Computed values

formula & case & functional & remark & solution energy (taking up hexagonal Nd2O3 and giving off monoclinic HfO2) [eV per Nd] & change in vacuum-level discontinuity on dopant incorporation (surface near the dopants minus remote surface) [eV] \\
\hline
freestanding (101)-oriented tetragonal HfO$_{2}$ (P42/nmc) thin film with a thickness of 6 cation layers & indexed on a 3.6 × 3.6 × 5.2 Å cell, bare, doped with 2 Nd for Hf and 1 O vacancy per 45 Å² cell, dopants in the second cation layer & LDA on r2SCAN+rVV10 geometries & not checked against measurements; the doped film is only metastable & -0.615 & -1.23 \\